Task: estimate the HSE06 result for cubic NiAu2Zn in Fm-3m.
Answer: theoretical electronic band gap 0.00 eV

Q: What does r2SCAN+D4 give for monoclinic POFCl2 in P2_1/c (under 4 GPa pressure)?
A: The atomic volume is 17.2 Å³ per atom.

Task: estimate the rVV10 result for trigonal SnSeTe in P-3m1 ((0001) in-plane biaxial strain of -3%).
Answer: atomic volume 29.6 Å³ per atom

Task: estimate the revTPSS result for AlSnSeS in Ima2 (remark: doubtful: it includes the strain energy of another functional's geometry).
Answer: formation enthalpy -0.68 eV/atom